DFT results

cubic TiAl3; DFT-LDA (remark: doubtful: it includes the strain energy of another functional's geometry); ΔH_mix from the Fm-3m end members Al and Ti: -408.8 meV per atom